We ran HSE06 hybrid DFT on a pair made of Al substituting for Hf and N substituting for O in hafnium(IV) oxide (Pca21, orthorhombic) (charge +1, spin 1/2, on the O site with 3 Hf at a mean 2.10 Å, about C1 symmetry, nucleus: N with 1 O at 1.41 Å, 1 Al at 1.93 Å and 1 Hf at 2.34 Å, part of the defect and with the most spin) (remark: the electron may be partly the host's own) and found that its net p spin on the atom (in its PAW sphere) is 0.549 electrons. We ran HSE06 hybrid DFT on Sc on Hf's site next to a vacancy of O in HfZrO4 (Pc) (polar orthorhombic phase, Hf and Zr in alternate (001) planes, charge 0, spin 1/2, on the O site with 2 Hf and 1 Zr at a mean 2.11 Å, about C1 symmetry, nucleus: O with 2 Hf at 2.02 to 2.20 Å and 1 Zr at 2.15 Å, 4.06 Å from the atom with the most spin) and found that its net p spin on the atom (in its PAW sphere) is 0.008 electrons. We ran HSE06 hybrid DFT on a pair made of La substituting for Zr and N substituting for O in baddeleyite (zirconium(IV) oxide) (charge +1, spin 1/2, on the O site with 3 Zr at a mean 2.09 Å, about C1 symmetry, nucleus: O with 1 N at 1.38 Å and 3 Zr at 2.29 to 2.33 Å, 1.38 Å from the atom with the most spin) and found that its net p spin on the atom (in its PAW sphere) is 0.094 electrons. We ran HSE06 hybrid DFT on a pair made of Ga substituting for Al and Ge substituting for Al in 2H-aluminium nitride (charge 0, spin 1/2, about Cs symmetry, nucleus: N with 3 Al at 1.86 to 1.90 Å and 1 Ge at 1.97 Å, 1.97 Å from the atom with the most spin, mean of 2 alike) (remark: this charge is never the stable one) and found that its net p spin on the atom (in its PAW sphere) is 0.083 electrons. We ran HSE06 hybrid DFT on a pair made of Al substituting for Ga and F substituting for N in wurtzite gallium mononitride (P63mc, hexagonal) (charge +1, spin 1/2, about Cs symmetry, nucleus: N with 4 Ga at 1.94 Å, 1.94 Å from the atom with the most spin) (remark: this charge is never the stable one) and found that its net p spin on the atom (in its PAW sphere) is 0.046 electrons. We ran HSE06 hybrid DFT on a pair made of Fe substituting for Ga and In substituting for Ga in β-gallium sesquioxide (C2/m, monoclinic) (charge 0, spin 5/2, on the Ga site with 6 O at a mean 2.00 Å and the Ga site with 6 O at a mean 2.00 Å, about C1 symmetry, nucleus: O with 1 Ga at 1.82 Å, 1 Fe at 1.94 Å and 1 In at 2.10 Å, 1.94 Å from the atom with the most spin) and found that its net p spin on the atom (in its PAW sphere) is 0.109 electrons. When a pair made of Ta substituting for Sn and Zn substituting for Sn in rutile tin(IV) oxide (charge +1, spin 1, about C1 symmetry, nucleus: O with 2 Sn at 2.15 to 2.16 Å and 1 Zn at 2.31 Å, with the most spin) is calculated with HSE06 hybrid DFT, the net p spin on the atom (in its PAW sphere) is 0.733 electrons. When Be on B's site in h-BN (P63/mmc) (at the measured lattice, charge 0, spin 1/2, about C2v symmetry, nucleus: Be with 3 N at 1.54 to 1.58 Å, part of the defect, 1.58 Å from the atom with the most spin) is calculated with HSE06 hybrid DFT, the net p spin on the atom (in its PAW sphere) is -0.011 electrons. When Co on Ti's site in rutile TiO2 (P42/mnm) (charge -2, spin 3/2, about D2h symmetry, nucleus: O with 2 Ti at 1.87 to 1.88 Å and 1 Co at 2.05 Å, 2.05 Å from the atom with the most spin, mean of 2 alike) is calculated with HSE06 hybrid DFT, the net p spin on the atom (in its PAW sphere) is 0.013 electrons. When Ni on Hf's site in HfSiO4 (I41/amd) (charge -2, spin 1, about C2v symmetry, nucleus: O with 1 Si at 1.61 Å, 1 Hf at 2.06 Å and 1 Ni at 2.13 Å, 2.13 Å from the atom with the most spin, mean of 2 alike) is calculated with HSE06 hybrid DFT, the net p spin on the atom (in its PAW sphere) is 0.032 electrons. When N on O's site next to a vacancy of Al in theta-Al2O3 (C2/m) (charge -1, spin 1/2, on the Al site with 4 O at a mean 1.77 Å and the O site with 3 Al at a mean 1.79 Å, about C1 symmetry, nucleus: O with 3 Al at 1.76 to 1.89 Å, 3.12 Å from the atom with the most spin) is calculated with HSE06 hybrid DFT (remark: this charge is never the stable one), the net p spin on the atom (in its PAW sphere) is 0.011 electrons.